First-principles data

Al2SnSe (#122) was studied in PBEsol, where its bulk modulus equals 51 GPa.

Within PBEsol, ZrNiSi (I4/mmm) is found to have a bulk modulus of 170 GPa.

Within MACE-MPA-0 (machine-learned potential), LaIr2Ge (#141) is found to have a bulk modulus of 140 GPa.

Cu2ZnGeTeSe3 (Cm) was studied in PET-MAD-S 1.6 (machine-learned potential), where its bulk modulus equals 60 GPa.